Calculated properties

tetragonal Ba2ScPd4Sb3 in P-4m2, neutral antimony-site vacancy (4-fold site), 30 atoms per supercell, pure elements as reference / DFT-r2SCAN / formation energy: 4.02 eV